We ran PBEsol at r2SCAN's lattice on the Hᵢ defect in zinc blende boron arsenide (0 charge state, C_3v configuration) and found that its defect bond length d_H-B from a single-k-point calculation in the 64-site supercell is 1.222 Å.